DFT results

- SiSe2 in C2221: r2SCAN+D3(BJ) calculated smallest valence-to-conduction band gap at the same k-point 2.313 eV
- SnCd₄S₂Te₃ in R3m: LDA calculated electronic band gap 0.24 eV
- La₂Mn₂O₃Te₂ in I4/mmm, (100) in-plane biaxial strain of -2.4%: PBEsol (remark: doubtful: the result may have an error that comes from the set-up or the analysis) maximum local spin moment 3.707 Bohr magnetons
- cubic Laves phase TaCr₂, (111) in-plane biaxial strain of +0.75%: r2SCAN lowest optical-branch frequency at the BZ center (negative for an imaginary mode) 151.5 cm-1